Simulation summary

Ba2LaVO6 (Cmc21), no spin by r2SCAN → average volume per atom 18.4 A^3/atom
Cr5 Ge3 (I4/mcm) by r2SCAN → average volume per atom 14.7 A^3/atom